r²SCAN+rVV10 with HSE06 band edges predicts that monolayer TiS3 on Mg(10-10) (remark: the sheet didn't stay whole; this method failed a lab check: a barrier's change between two contacts, against spectra) has an electron barrier of -0.0971 eV and a hole barrier of 1.21 eV.
r²SCAN+rVV10 with HSE06 band edges gives tetragonal BaTiO3 (100)/cubic Ge (100) a valence offset (film less substrate) of -3.08 eV and a conduction offset (film less substrate) of -0.470 eV. As measured, the interface of Ge with BaTiO3 has a conduction band offset of 0.1 eV (in size, approximate; epitaxial a-axis film on Ge with half-monolayer Sr template).
r²SCAN+rVV10 predicts that P4/mbm Hf3Si2(110) on F-43m AlSb(110) has a shortest distance across of 2.73 Å and an interface dipole of -0.205 eV.
r²SCAN+rVV10 with HSE06 band edges predicts that cubic NaBr (100)/orthorhombic PdSe2 (001) has a valence offset (film less substrate) of -1.98 eV.
DFT (r2SCAN) predicts that the CrIr–a-Al2O3 interface (remark: a learned potential made the glass; this method failed a lab check: effective work function on HfO₂) has an effective work function of 4.49 eV.
r²SCAN+rVV10 predicts that cubic SiC2N4 (100)/rock-salt MgO (100) has a work of separation of 1.27 J/m², a shortest distance across of 1.67 Å and an interface dipole of 3.45 eV.
r²SCAN+rVV10 gives Fm-3m CaF2(111) on I41/a CaZnF4(101), fit 2 a work of separation of 0.808 J/m², a shortest distance across of 1.97 Å and an interface dipole of -0.358 eV.
r²SCAN+rVV10 predicts that tetragonal Sn (100)/CsCl-type NdCd (100) has a work of separation of 2.21 J/m², a shortest distance across of 3.07 Å and a contact potential of 1.19 eV.